Crystal, Symmetry, System, Functional, Remark, Result
zircon (ZrSiO4), -, Ir substitutional on Si (IrSi), r2SCAN with HSE06 band edges, a further charge may be stable, highest stable charge 3 e; lowest stable charge -5 e
ordered Mg0.5Zn0.5Se, P-4m2, "interstitial Ar (Ar_{i}), an ordered alloy", HSE, the carriers may be the host's own; a lower state may be missing; this method missed its lab check, highest stable charge 2 e; lowest stable charge 0.00 e
Ga7AlAs8, F-43m, "Ge on As's site, an ordered alloy, on the 16e site with 4 Ga neighbours at a mean 2.46 Å", r2SCAN with HSE06 band edges, this method missed its lab check, highest stable charge 0.00 e; lowest stable charge -1 e
Al7BN8, Cm, "Au on Al's site, an ordered alloy, on the 4b site with 4 N neighbours at a mean 1.90 Å", r2SCAN with HSE06 band edges, -, highest stable charge 2 e; lowest stable charge -2 e
rock-salt PbSe, Fm-3m, interstitial F (F_{i}), DD-RSH-CAM, a lower state may be missing; this method missed its lab check, highest stable charge 0.00 e; lowest stable charge -1 e
Dy2O3, Ia-3, "Nb on Dy's site, on the 8a site with 6 O neighbours at a mean 2.28 Å", DD-RSH-CAM, -, highest stable charge 2 e
galena (PbS), -, Gd substitutional on Pb (GdPb), HSE, a further charge may be stable; this method missed its lab check, highest stable charge 1 e; lowest stable charge 0.00 e
Nb adatom on free-standing monolayer 2H-WS2, -, -, dielectric-dependent range-separated hybrid r2SCAN, a charge is only barely stable, highest stable charge 2 e; lowest stable charge -1 e
ordered ZnSe0.25S0.75, P-43m, "I substitutional on S (IS), an ordered alloy", HSE, this method missed its lab check, highest stable charge 1 e; lowest stable charge 0.00 e
ferroelectric NbLiO3, -, interstitial Au (Au_{i}), r2SCAN with HSE06 band edges, a further charge may be stable; a lower state may be missing; the guest may have taken a host atom's site, highest stable charge 5 e; lowest stable charge 1 e
GaAl3P4, P-43m, "Sb on Al's site, an ordered alloy", r2SCAN with HSE06 band edges, -, highest stable charge 2 e; lowest stable charge 0.00 e
ordered Mg0.25Zn0.75Se, P-43m, "Nb substitutional on Mg (NbMg), an ordered alloy", r2SCAN with HSE06 band edges, -, highest stable charge 3 e; lowest stable charge 0.00 e
wurtzite CdS, P63mc, I on S's site, DD-RSH-CAM, this method missed its lab check, highest stable charge 1 e; lowest stable charge 0.00 e
ordered In0.5Al0.5P, P-4m2, F substitutional on P (FP), HSE, a further charge may be stable, highest stable charge 2 e
N adsorbed on free-standing monolayer 1T-HfSe2, -, -, dielectric-dependent range-separated hybrid r2SCAN, a further charge may be stable, highest stable charge 1 e; lowest stable charge 0.00 e
ordered Mg0.125Zn0.875Se, F-43m, "B substitutional on Se (BSe), an ordered alloy, on the 16e site with 4 Zn neighbours at a mean 2.47 Å", HSE, a further charge may be stable, highest stable charge 3 e; lowest stable charge -2 e
C-type La2O3, -, "In substitutional on La (InLa), on the 8a site with 6 O neighbours at a mean 2.45 Å", r2SCAN with HSE06 band edges, -, highest stable charge 2 e; lowest stable charge -2 e
B-Nb2O5, C2/c, Cu substitutional on Nb (CuNb), HSE, a further charge may be stable; this method missed its lab check, highest stable charge 3 e
ordered Mg0.5Zn0.5O, Pmc21, "Cl substitutional on O (ClO), an ordered alloy, on the 2a site with 2 Mg + 2 Zn neighbours at a mean 1.98 Å", r2SCAN with HSE06 band edges, a further charge may be stable; this method missed its lab check, highest stable charge 1 e; lowest stable charge 0.00 e
α-TeO2, -, interstitial Ag (Ag_{i}), r2SCAN with HSE06 band edges, a lower state may be missing; the carriers may be the host's own; a charge may not be stable, highest stable charge 3 e
α-As2Te3, C2/m, "Li substitutional on As (LiAs), on the 4i site with 3 Te neighbours at a mean 2.67 Å", DD-RSH-CAM, a further charge may be stable; this method missed its lab check, highest stable charge 0.00 e; lowest stable charge -2 e
alpha-quartz GeO2, P3121, Gd at the Ge position, DD-RSH-CAM, the carriers may be the host's own; a charge may not be stable; a further charge may be stable; this method missed its lab check, highest stable charge 3 e
InAl3As4, P-43m, "C on In's site, an ordered alloy", HSE, this method missed its lab check, highest stable charge 1 e; lowest stable charge -1 e
ordered GeSe0.25S0.75, P-1, "interstitial Cu (Cu_{i}), an ordered alloy", r2SCAN+rVV10 with HSE06 band edges, a lower state may be missing, highest stable charge 1 e; lowest stable charge -1 e
In4AsP3, P-43m, "interstitial Fe, an ordered alloy", HSE, a lower state may be missing; a further charge may be stable; this method missed its lab check, highest stable charge 2 e; lowest stable charge 0.00 e
luzonite Ga3AlAs4, -, "Bi at the Al position, alloy with ordered site occupancies", DD-RSH-CAM, -, highest stable charge 2 e; lowest stable charge 0.00 e
rhombohedral AlLaO3, R-3c, W substitutional on Al (WAl), r2SCAN with HSE06 band edges, -, highest stable charge 3 e
monoclinic As2Se3, -, "K substitutional on As (KAs), on the 4e site with 3 Se neighbours at a mean 2.42 Å", DD-RSH-CAM, a further charge may be stable, highest stable charge 0.00 e; lowest stable charge -2 e
HfZrO4, P-1, "interstitial Ag, an ordered alloy", r2SCAN with HSE06 band edges, a further charge may be stable; a lower state may be missing; the carriers may be the host's own, highest stable charge 3 e; lowest stable charge -1 e
Ge4Se3S, P-1, "Au on Ge's site, an ordered alloy, on the 2i site with 1 S + 2 Se neighbours at a mean 2.53 Å", r2SCAN+rVV10 with HSE06 band edges, a further charge may be stable; this method missed its lab check, highest stable charge 0.00 e; lowest stable charge -3 e
ZrPbO3, Pbam, "Re substitutional on Pb (RePb), on the 4h site with 8 O neighbours at a mean 2.73 Å", HSE, a further charge may be stable, highest stable charge 5 e; lowest stable charge -3 e
ordered In0.25Al0.75P, P-43m, "interstitial Mg (Mg_{i}), an ordered alloy", r2SCAN with HSE06 band edges, a lower state may be missing; a further charge may be stable, highest stable charge 2 e